Computed values

GaP (F-43m, cubic), P primary knock-on atom (PKA), PKA coordinated by 4 Ga, 144-atom supercell, 0 K, recoil direction [1 0.08 0.09], 55° from the direction to a bonded neighbor, impact parameter 1.4 Å with the Ga atom 4.3 Å ahead
functional: r²SCAN molecular dynamics
remark: not checked against measurements; from the kinematics of one head-on collision with a free atom
E_min of Xe ions to transfer Ed (any surviving defect): 24.3 eV
threshold electron energy for any lasting knock-on damage: 180 keV